With r²SCAN, we obtain for K2Zn3F8 (space group C2/m) a bulk modulus K of 50 GPa.
With r2SCAN+rVV10, we obtain for suolunite (Ca2Si2O5(OH)2·H2O) a volumetric mass density of 2.76 g/cc, an energy above the convex hull of competing phases of -5 meV atom⁻¹ and an atomisation energy per atom of 5.37 eV per atom. In experiments on it, the density is 2.69 g/cm³ (suolunite, calculated from X-ray cell).
With r²SCAN, we obtain for the (10-10) surface plane of hexagonal Sc3SiN2 (space group No. 194) an E_surf of 1.38 J/m2.
With r2SCAN+rVV10, we obtain for monoclinic Ca3NBr3 (space group No. 11) an E_f of -1.93 eV per atom.